Sc₂SiS(11-20) surface in No. 166, 9.2 Å film
functional: DFT-LDA
vacuum work function: 4.12 eV